First-principles data

| Formula | Symmetry | Case | Functional | Remark | Result |
|---|---|---|---|---|---|
| BeInAlSe4 | I-4 | - | r2SCAN | - | length of lattice vector a 5.629 Å; c 10.72 Å |
| ordered Sc0.75In0.25N | No. 221 | carbon substituting for nitrogen (C_N) (next to 6 Sc), dopant: C, 6.25% | PBEsol | - | length of lattice vector a 4.532 Å; average distance from the dopant site to its 6 nearest neighbors 2.277 Å; volume change per atom 0.514 % |
| Nb3Ru | No. 223 | vanadium substituting for niobium, 1 out of 24 | r2SCAN | - | length of lattice vector a 5.128 Å; average distance from the dopant site to its 14 nearest neighbors 2.952 Å; volume change per atom -0.845 % |
| Hg2ZnTe3 | No. 156 | - | r2SCAN | - | length of lattice vector a 4.536 Å; c 11.15 Å; mass density 7.098 g/cm3; ⟨d_NN⟩ 2.746 Å; shortest interatomic distance 2.645 Å |
| MgZrGa6 | No. 123 | cadmium substituting for gallium (Cd_Ga) (site 2 of 2), 1 out of 24 | r2SCAN | - | length of lattice vector a 5.862 Å; c 4.043 Å; average distance from the dopant site to its 12 nearest neighbors 2.943 Å; volume change per atom 0.871 % |
| La2OS2 | No. 72 | fluorine substituting for oxygen (F_O), 1 out of 6 | r2SCAN | - | length of lattice vector a 6.487 Å; unit cell dimension b 11.71 Å; c 5.914 Å; average distance from the dopant site to its 4 nearest neighbors 2.502 Å; volume change per atom -0.569 % |
| Y3MnAlPS6 | No. 1 | two solute atoms near each other | r2SCAN | not the ground state | length of lattice vector a 6.211 Å; unit cell dimension b 9.587 Å; c 9.605 Å; minimum P–P separation 3.501 Å |
| KBiS2 | No. 164 | - | r2SCAN | - | length of lattice vector a 4.096 Å; c 7.590 Å |